First-principles data

At the DFT-r2SCAN level, Mo1 O7 Si2 (C2, monoclinic) shows an energy of formation of -2.6 eV/atom.

According to DFT-r2SCAN, A15 Nb$_{3}$Sb has an energy of formation of -0.4 eV/atom.

At the DFT-HSE06 level, Ca2MgZnAs2Cl2 (P3m1) shows an energy of formation of -1.5 eV/atom.

At the r2SCAN+U level, O5 V3 (C2/c, monoclinic) shows an energy of formation of -2.4 eV/atom. When O5 V3 (P2/c) is measured, the formation enthalpy is -1933 kJ/mol, or -2.5043 eV/atom (298 K).

At the DFT-r2SCAN level, Al1 Ni6 Si1 (P-6m2, hexagonal) shows an energy of formation of -0.4 eV/atom.

At the r2SCAN+rVV10 level, Pd1 Sb2 (Pnnm, orthorhombic) shows an energy of formation of -0.3 eV/atom.

At the DFT-r2SCAN level, Pd4 Zn3 (R-3, rhombohedral) shows an energy of formation of -0.5 eV/atom.

According to DFT-r2SCAN, O24 Sr7 Tc8 (Pm-3m, cubic) has an energy of formation of -2.3 eV/atom.

According to DFT-r2SCAN, Mg2InC (P63/mmc) has an energy of formation of 0.3 eV/atom.

According to r2SCAN+rVV10, ZrSnS4 (Pmn21) has an energy of formation of -1.1 eV/atom.

At the r2SCAN+rVV10 level, Cu1 S2 Ti1 (P6$_{3}$/mmc, hexagonal) shows an energy of formation of -1.0 eV/atom.

According to DFT-r2SCAN, Al2 Ce1 La1 O6 (I-42m, tetragonal) has an energy of formation of -3.6 eV/atom.

According to DFT-r2SCAN, Pt2CuGa (Pmmn) has an energy of formation of -0.5 eV/atom.

According to r2SCAN+rVV10, F1 S1 Sm1 (Cmme, orthorhombic) has an energy of formation of -3.1 eV/atom.

At the DFT-r2SCAN level, Mn1 Mo2 Y1 (P2$_{1}$/m, monoclinic) shows an energy of formation of 0.1 eV/atom.

At the DFT-r2SCAN level, Ga3Ge2 (C2/c) shows an energy of formation of 0.0 eV/atom.